Compound & System & Theory & Remark & Shortest interfacial H–Ru bond, adsorbate H to surface Ru [Å] & Shortest interfacial C–Ru bond, adsorbate C to surface Ru [Å] & Longest ruthenium-carbon bond length in the adsorbate [Å] & r$_{max}$(C–C), adsorbate-internal bonds [Å] & Intramolecular C–H bond length of the adsorbed species [Å] \\
\hline
Ru(cymene)(tmm) adsorbed on Ru(0001) precovered with 10.1 H per nm² & 1.59 nm² cell, cymene: p-cymene, tmm: trimethylenemethane & rev-vdW-DF2 & the search may have missed a lower arrangement of the layer & 1.96 & 2.34 & 2.31 & 1.53 & 1.14 \\